Computed values

At the r²SCAN level, the (101) surface of Nb5Mo4Ru (space group P4/mmm) (12.5 Å film) shows an average nearest-neighbor distance of 2.668 Å, a z_max − z_min of the slab's atomic positions of 11.60 Å and a shortest interatomic distance of 2.493 Å.
At the RPA@r²SCAN level, Li2B2SeS3 (space group C2, #5) shows a mixing enthalpy with respect to I-42d LiBSe2 and I-42d LiBS2 of 5.433 meV atom⁻¹.